DFT results

NbSSe, isolated sheet
functional: PBEsol
remark: doubtful
vacuum work function: 5.86 eV

NbWS4, sheet
functional: PBEsol
vacuum work function: 5.92 eV

In6SSe2Te6, isolated sheet, on the lattice of Sb6SSe2Te6
functional: PBE
remark: doubtful
vacuum work function: 5.34 eV

AuGaSSe, isolated sheet, on the lattice of InGaSSe
functional: r2SCAN+D3(BJ)
remark: doubtful
vacuum work function: 5.27 eV

VSnSe4, isolated sheet, -2% uniaxial strain in its plane, at right angles to a shortest lattice vector
functional: WC
vacuum work function: 5.59 eV

TiSn2SSe5, isolated sheet
functional: rev-vdW-DF2
remark: doubtful
vacuum work function: 5.97 eV

SnV2S6, isolated sheet
functional: WC
vacuum work function: 5.87 eV

TiSnS4, isolated sheet, -1.5% uniaxial strain along a shortest lattice vector
functional: PBE
vacuum work function: 6.28 eV